{"formula": "IrPtSi₂", "sg": "Pmc2₁", "xc": "PET-OMat-S (machine-learned potential)", "lowest optical phonon at the zone centre (negative if imaginary) [cm⁻¹]": 50.92}
{"formula": "Sn₅Te₄", "sg": "I4/mmm", "xc": "MACE-MPA-0 (machine-learned potential)", "lowest optical phonon at the zone centre (negative if imaginary) [cm⁻¹]": -49.47}
{"formula": "ordered InSb₀.₅P₀.₅", "sg": "P-4m2", "xc": "PBE+D3(BJ)", "lowest optical phonon at the zone centre (negative if imaginary) [cm⁻¹]": 44.49}
{"formula": "Mg₃SeTe₂", "sg": "Imm2", "case": "-1.5% uniaxial strain along [100]", "xc": "DFT-PBEsol", "lowest optical phonon at the zone centre (negative if imaginary) [cm⁻¹]": 47.53, "mean electronic relative permittivity": 5.391}
{"formula": "NbMnCoAl", "sg": "F-43m", "xc": "DFT-PBE", "lowest optical phonon at the zone centre (negative if imaginary) [cm⁻¹]": 216.1}
{"formula": "wurtzite ZnSe", "sg": "P63mc", "xc": "DFT-PBEsol", "lowest optical phonon at the zone centre (negative if imaginary) [cm⁻¹]": 51.44}
{"formula": "RbLaAsCl", "sg": "R3m", "xc": "PET-OMAD-S (machine-learned potential)", "lowest optical phonon at the zone centre (negative if imaginary) [cm⁻¹]": 67.86}
{"formula": "NbWSe₄", "sg": "P-6m2", "case": "-1.2% biaxial strain in the (0001) plane", "xc": "PBE+D3(BJ)", "lowest optical phonon at the zone centre (negative if imaginary) [cm⁻¹]": 26.46}
{"formula": "LiCaMg₂", "sg": "P4/mmm", "case": "+3.6% biaxial strain in the (001) plane", "xc": "MACE-MPA-0 (machine-learned potential)", "lowest optical phonon at the zone centre (negative if imaginary) [cm⁻¹]": 133.2}
{"formula": "Cs₂Ag₂Br₅I", "sg": "Fmm2", "xc": "DFT-PBE", "lowest optical phonon at the zone centre (negative if imaginary) [cm⁻¹]": 15.37}
{"formula": "Lu4Ti3O12", "sg": "R-3", "xc": "DFT-PBE", "lowest optical phonon at the zone centre (negative if imaginary) [cm⁻¹]": 45.45}
{"formula": "LuTaO₄", "sg": "P-4m2", "xc": "DFT (r2SCAN)", "lowest optical phonon at the zone centre (negative if imaginary) [cm⁻¹]": -166.2}
{"formula": "Al₃NPAs", "sg": "P3m1", "xc": "DFT-PBE", "lowest optical phonon at the zone centre (negative if imaginary) [cm⁻¹]": 79.41}
{"formula": "ordered ZnSe₀.₅Te₀.₅", "sg": "P3m1", "xc": "DFT-PBEsol", "lowest optical phonon at the zone centre (negative if imaginary) [cm⁻¹]": 39.87}
{"formula": "ScLiSTe", "sg": "Pmm2", "xc": "PET-OMAD-S (machine-learned potential)", "lowest optical phonon at the zone centre (negative if imaginary) [cm⁻¹]": 79.55}
{"formula": "GaAlAsSb", "sg": "P3m1", "case": "-0.8% biaxial strain in the (0001) plane", "xc": "DFT (LDA)", "lowest optical phonon at the zone centre (negative if imaginary) [cm⁻¹]": 50.60}
{"formula": "LiInO2", "sg": "P4/mmm", "case": "at 10 GPa", "xc": "vdW-DF2", "lowest optical phonon at the zone centre (negative if imaginary) [cm⁻¹]": -408.6}
{"formula": "ZnTiIr₂", "sg": "Fm-3m", "case": "-0.8% biaxial strain in the (111) plane", "xc": "PET-OMAD-S (machine-learned potential)", "lowest optical phonon at the zone centre (negative if imaginary) [cm⁻¹]": 166.6}
{"formula": "wurtzite CdTe", "sg": "P6₃mc", "xc": "DFT-PBE", "lowest optical phonon at the zone centre (negative if imaginary) [cm⁻¹]": 27.32}
{"formula": "BiScO₃", "sg": "P4mm", "case": "at 12 GPa", "xc": "DFT-PBEsol", "lowest optical phonon at the zone centre (negative if imaginary) [cm⁻¹]": -97.06}
{"formula": "Sr₂NbZrS₂O₄", "sg": "I4/m", "xc": "MACE-MPA-0 (machine-learned potential)", "lowest optical phonon at the zone centre (negative if imaginary) [cm⁻¹]": -116.4}
{"formula": "MgZn3S2Se2", "sg": "P3m1", "case": "-2.25% uniaxial strain along [0001], other dimensions held", "xc": "DFT-PBE", "lowest optical phonon at the zone centre (negative if imaginary) [cm⁻¹]": 42.98}
{"formula": "VTiSi₂", "sg": "Pmmm", "xc": "DFT-PBE", "lowest optical phonon at the zone centre (negative if imaginary) [cm⁻¹]": 59.69}
{"formula": "WZ InAs", "case": "on the lattice of InP", "xc": "DFT-PBE", "lowest optical phonon at the zone centre (negative if imaginary) [cm⁻¹]": 26.38}
{"formula": "In₄PAsSb₂", "sg": "P3m1", "xc": "DFT-PBEsol", "lowest optical phonon at the zone centre (negative if imaginary) [cm⁻¹]": 27.56}
{"formula": "cubic SrTiO3", "sg": "Pm-3m", "case": "+2% biaxial strain in the (001) plane", "xc": "DFT-PBEsol", "lowest optical phonon at the zone centre (negative if imaginary) [cm⁻¹]": -187.4, "mean electronic relative permittivity": 6.410, "experimental value": "unstrained SrTiO3 (Pm-3m): electronic permittivity 6.2 (square of refractive index)"}
{"formula": "ε-InSe", "case": "+1.5% biaxial strain in the (0001) plane", "xc": "PBE+D3(BJ)", "lowest optical phonon at the zone centre (negative if imaginary) [cm⁻¹]": 20.81}
{"formula": "BN", "case": "sheet, -1% biaxial strain in its plane", "xc": "GFN1-xTB (tight binding)", "lowest optical phonon at the zone centre (negative if imaginary) [cm⁻¹]": 684.4}
{"formula": "ordered In₀.₅Ga₀.₅Se", "case": "sheet, +2.25% biaxial strain in its plane", "xc": "DFT (r2SCAN)", "lowest optical phonon at the zone centre (negative if imaginary) [cm⁻¹]": 45.63}
{"formula": "ScGe₂TaO₆", "sg": "P4/mmm", "xc": "SevenNet-l3i5 (machine-learned potential)", "lowest optical phonon at the zone centre (negative if imaginary) [cm⁻¹]": -306.1}
{"formula": "Li₂TaNbO₆", "sg": "P4/m", "xc": "DFT-PBE", "lowest optical phonon at the zone centre (negative if imaginary) [cm⁻¹]": -212.9}
{"formula": "Sb₂STe₂", "sg": "R3m", "case": "at 3 GPa", "xc": "PET-OMat-S+D3(BJ) (machine-learned potential)", "lowest optical phonon at the zone centre (negative if imaginary) [cm⁻¹]": 60.22}